Computed values

| Formula | Space group | Functional | Average volume per atom [Å^3/atom] |
|---|---|---|---|
| rhombohedral Sn$_3$S$_4$ | R$\bar{3}$m, no. 166 | r2SCAN+rVV10 | 23.5 |
| tetragonal Ir$_5$FeTi$_4$ | P4/mmm, no. 123 | r²SCAN | 14.6 |
| orthorhombic V$_3$OF$_7$ | C222$_1$, no. 20 | r2SCAN+U | 13.2 |
| SrNiIn6 | P4/mmm | r²SCAN | 24.9 |
| monoclinic Sn$_4$Cu$_2$Sr$_3$ | C2/m, no. 12 | r²SCAN | 28.8 |
| Mo3Ni2Pt4 | C2/m | r²SCAN | 14.2 |
| tetragonal AlAu$_4$Ba$_2$Si$_3$ | P$\bar{4}$m2, no. 115 | r²SCAN | 21.5 |
| cubic PdRhZrHf | F$\bar{4}$3m, no. 216 | r²SCAN | 17.9 |
| monoclinic CdPtP$_2$O$_8$ | C2/m, no. 12 | r²SCAN | 11.9 |
| monoclinic PuYK$_2$S$_4$ | P2/m, no. 10 | r2SCAN+rVV10 | 26.2 |
| monoclinic Pd$_2$CuF$_6$ | C2/c, no. 15 | r2SCAN+rVV10 | 13.4 |
| monoclinic ZrCeCa$_2$N$_4$ | P2/m, no. 10 | r²SCAN | 14.4 |
| orthorhombic OsHo$_2$B$_6$ | Pbam, no. 55 | r²SCAN | 10.6 |
| tetragonal Ru$_2$CaSiAs | I4mm, no. 107 | r²SCAN | 17.3 |
| orthorhombic Fe$_2$Mn$_3$SiC | Cmcm, no. 63 | r²SCAN | 11.1 |
| monoclinic BiErO$_4$ | C2/c, no. 15 | r²SCAN | 12.9 |
| K4Ac3PuS8 | R-3m | r2SCAN+rVV10 | 29.7 |
| trigonal CrHgKF$_6$ | P$\bar{3}$1c, no. 163 | r2SCAN+U | 16.8 |
| orthorhombic CuGdBaSe$_2$S | Cmcm, no. 63 | r2SCAN+rVV10 | 24.6 |
| tetragonal In$_2$Te$_2$S | I4$_1$md, no. 109 | r2SCAN+rVV10 | 39.8 |
| monoclinic Cm$_2$OS$_2$ | P2$_1$/c, no. 14 | r²SCAN | 20.8 |
| SrCoNiP2 | I-4m2 | r²SCAN | 16.7 |
| Ba4PNI2 | P2/m | r2SCAN+rVV10 | 35.7 |
| orthorhombic Mo$_5$V$_6$Ti | Cmmm, no. 65 | r²SCAN | 14.4 |